First-principles data

DFT-r2SCAN gives Ni1 S4 Sr1 U1 (P2₁/m) a maximum ρλ over the transport axes of 240 ×10⁻¹⁶ Ω m² and a spin polarization P of the electric current of -62 %.
DFT-r2SCAN gives N3 Sc4 Zn1 (P6₃/mmc) a maximum ρλ over the transport axes of 85.0 ×10⁻¹⁶ Ω m² and a spin polarization P of the electric current of 15 %.
DFT-r2SCAN predicts that Hf2TaAl (P4/mmm) has a maximum ρλ over the transport axes of 15.3 ×10⁻¹⁶ Ω m².
r2SCAN+rVV10 gives Y2Ag3GeTe6 (C2/m) a maximum ρλ over the transport axes of 107 ×10⁻¹⁶ Ω m².
DFT-r2SCAN predicts that Ge2 Pd1 Sn3 Sr3 (P6̄2m) has a maximum ρλ over the transport axes of 28.5 ×10⁻¹⁶ Ω m².
DFT-r2SCAN predicts that Hf1 Nb14 Ta1 (Cmmm) has a maximum ρλ over the transport axes of 7.92 ×10⁻¹⁶ Ω m².
DFT-r2SCAN predicts that SrIrGa (C2/m) has a maximum ρλ over the transport axes of 34.2 ×10⁻¹⁶ Ω m².
DFT-r2SCAN gives Ag1 Mg2 Zn2 (C2/c) a maximum ρλ over the transport axes of 13.8 ×10⁻¹⁶ Ω m².